First-principles data

CsScCl₃ [P6₃/mmc, No. 194] by r2SCAN+rVV10 -> ΔE_hydrolysis (to HCl) -2.69 eV per H₂O
RbTaCl₆ [C2/c, No. 15] by rev-vdW-DF2 -> ΔE_hydrolysis (to HCl) -0.29 eV per H₂O
Cs₂NaGdCl₆ [Fm-3m, No. 225] by r2SCAN+rVV10 -> ΔE_hydrolysis (to HCl) 0.32 eV per H₂O